Calculated properties

When monoclinic BaCrF7 in P21/c is calculated with r2SCAN+U, the volume is 14.2 Å³ per atom.
We ran r²SCAN on orthorhombic Cs2LiO4V in Cmc21 and found that its energy of formation is -2.45 eV per atom.
We ran r2SCAN+rVV10 on the (001) surface of orthorhombic SbScTe3 in Pnma and found that its ionization potential is 5.12 eV.
When tetragonal CoIr3 in I4/mmm is calculated with r²SCAN, the largest atomic moment is 2.08 μB, the magnetisation is 0.57 T, the size of the spin polarisation at Fermi level is 22 % and the lead of parallel spins over the best other order is 5 meV per magnetic atom.
When monoclinic CaGeN in C2/m is calculated with r²SCAN, the shear modulus is 39 GPa and the Young's modulus is 98 GPa.
We ran r2SCAN+rVV10 on the (101) surface of tetragonal AsOSbSr4 in I4mm and found that its surface energy is 0.77 J/m².
When the (11-22) surface of hexagonal Fe3MnTa2 in P63/mmc is calculated with r²SCAN, the surface energy is 2.79 J/m².
We ran HSE on ZnHfN2 in P3m1 and found that its theoretical band gap is 3.36 eV.
When the (10-14) surface of Mg4V2O9 in P-3c1 is calculated with r2SCAN+U, the surface energy is 0.96 J/m².
When the (11-2) surface of PbI2Cl2 in C2/c is calculated with r2SCAN+rVV10 (remark: perhaps lowered by a distortion), the surface energy is 0.07 J/m².
When La2CoSi in P21/m is calculated with r²SCAN, the net moment is 0.00 μB per atom.
When hexagonal RbTe2Y in P63/mmc is calculated with r²SCAN, the bulk modulus is 30 GPa.
When cubic ordered ZnSe0.875S0.125 in F-43m is calculated with r2SCAN+rVV10, the energy of formation is -0.84 eV per atom.
We ran r²SCAN on orthorhombic BeCl4Li2 in Pnma and found that its shear modulus is 16 GPa and its Young's modulus is 40 GPa.
When hexagonal CPdTi2 in P63/mmc is calculated with PBEsol+DMFT at 600 K with a fixed double counting, the magnetic ions' share of the states at the poorer edge of the gap by DMFT, taken as 0 if there is no gap or a wide band sets it is 0.00 %.
We ran the RPA on the bulk modulus (on r2SCAN's orbitals) on cubic PdSi2 in Fm-3m and found that its bulk modulus by the RPA is 137 GPa.
We ran HSE on orthorhombic GaPS2Se2 in P222 and found that its theoretical band gap is 2.41 eV.
We ran r2SCAN+rVV10 on the (10-13) surface of hexagonal GeSb4Te7 in P-3m1 and found that its surface energy is 0.38 J/m².
When tetragonal NbTi8 in I4/mmm is calculated with r²SCAN, the energy of formation is 0.09 eV per atom.
We ran r²SCAN on the (151) surface of orthorhombic Mn2Rh in Cmcm and found that its work function is 4.29 eV.
When the (010) surface of ScGa in Cmcm is calculated with r²SCAN, the surface energy is 0.98 J/m².
We ran r²SCAN on the (02-21) surface of rhombohedral GeNi4O8Ti in R3m (remark: may be polar) and found that its surface energy is 1.24 J/m².
When the (101) surface of Co3Ga2Sn2 in Immm is calculated with r²SCAN, the surface energy is 0.98 J/m².
When TiNb12Al3 in Pmmm is calculated with derived from VASP (r2SCAN) and from the RPA on formation and cohesion (on r2SCAN's orbitals), the excess of the RPA's formation energy over the functional's is 0.027 eV per atom.